| Compound | Space group | Theory | Remark | Bulk modulus K [GPa] |
|---|---|---|---|---|
| Hg7S6Se | R3m, No. 160 | DFT-PBEsol | - | 59 |
| Cs2KLa3TeSe5 | Cm, No. 8 | PET-MAD-S 1.6 (machine-learned potential) | - | 32 |
| Ag2GeSeTe2 | Cmc21 | DFT-PBEsol | - | 50 |
| CsMgAgS2 | Cmme | HISS+SOC | - | 21 |
| Zn2SnGeSb4 | I-4, No. 82 | SevenNet-l3i5 (machine-learned potential) | - | 37 |
| hafnium platinum silicide HfPtSi | F-43m, No. 216 | DFT-PBEsol | - | 177 |
| VPt2Se4Te2 | C2/m, No. 12 | r²SCAN+rVV10 | - | 47 |
| VIrMn intermetallic | P63/mmc, No. 194 | DFT-PBEsol | - | 300 |
| barium scandium silver oxide Ba2ScAgO4 | P4/mmm, No. 123 | DFT-PBEsol | - | 92 |
| CaAg2SiSe2S2 | C2, No. 5 | DFT-PBEsol | - | 44 |
| strontium iron iridium selenide SrFeIrSe6 | P312, No. 149 | DFT-HSE06 | doubtful | 63 |
| Pb4CGe3 | P-4m2 | DFT-PBEsol | - | 49 |
| Mg4Pt3AuSb4 | P-43m | PET-OMAD-S (machine-learned potential) | - | 89 |
| Mg2Sc2Pd intermetallic | I4/mmm, No. 139 | DFT-HSE06 | - | 59 |
| Ca2MgNAs | P4/mmm | DFT (LDA) | - | 79 |
| YGe2NbO8 | I-4m2, No. 119 | PET-OMat-S (machine-learned potential) | - | 172 |